1. Sn2InAg (#123), +2.25% shear deformation between [100] and [001]: AM05 density of states within about 0.2 eV of the Fermi energy 0.388 states/eV per atom, mean Fermi velocity ⟨vF⟩ 9.568 10⁵ m/s, energy relative to the unstrained structure -0.079 meV/atom, τ_shear 0.025 GPa
2. Ca5Mg (P-62m): r²SCAN Drude ħω_p (rms average over x, y and z) 2.406 eV, basal-plane Drude plasma energy ħω_p 2.593 eV, Drude plasma energy ħω_p along the c axis 1.982 eV, product of resistivity and electron mean free path, averaged over directions 28.79 10⁻¹⁶ Ω m², ab-plane ρ × λ 25.49 10⁻¹⁶ Ω m², ρ0λ along c 38.82 10⁻¹⁶ Ω m²
3. AcRbS2 (#194): r²SCAN harmonic average of the effective mass of holes over crystal directions 2.369 m_0
4. Ir2TaV5 (#115): LDA (remark: doubtful: it includes the strain energy of another functional's geometry) E_f -0.46 eV per atom
5. VYOSe2 (#12): AM05 (remark: doubtful: it includes the strain energy of another functional's geometry) E_f -1.88 eV per atom
6. CdAl2SeTe3 (P1), on the lattice of ZnAl2SeTe3: HSE06 computed energy gap 2.66 eV
7. PdPt (R-3m): r²SCAN (remark: without LO-TO splitting) top zone-centre optical mode 213 cm-1
8. AuAgBa2 (#156): PBEsol elastic tensor component C44 4.24 GPa, Hill-averaged Poisson ratio 0.347, longitudinal sound velocity vl (polycrystalline) 1.944 km s⁻¹, polycrystalline transverse sound velocity 0.942 km s⁻¹, Debye temperature from elastic wave velocities 91.32 K